Computed values

[r²SCAN+D3(BJ)] AlGaTe3 (space group Cmc21): E_f = -0.42 eV atom⁻¹
[BEEF-vdW] rhombohedral SnInAg (space group #166) (remark: doubtful: it includes the strain energy of another functional's geometry): E_f = 0.11 eV atom⁻¹
[DFT (LDA)] rhombohedral Ru3OsSe8 (space group #148) (remark: doubtful: it includes the strain energy of another functional's geometry): E_f = -0.43 eV atom⁻¹
[SCAN+rVV10] orthorhombic TiPbO3 (space group #74): E_f = -2.52 eV atom⁻¹; vs experiment: TiPbO3 (P4mm): formation enthalpy = -1195 kJ/mol (298 K)
[DFT-HSE06] trigonal Ta3Ti3C4Si2 (space group #156) (remark: doubtful: it includes the strain energy of another functional's geometry): E_f = -0.85 eV atom⁻¹
[PET-MAD-S 1.6 (machine-learned potential)] Cd2HgSTe2 (space group Imm2): E_f = -0.47 eV atom⁻¹
[DFT-r2SCAN] hexagonal InAg5 (space group #189): E_f = -0.04 eV atom⁻¹
[DFT-PBEsol] CaLuZn4 (space group F-43m): E_f = -0.28 eV atom⁻¹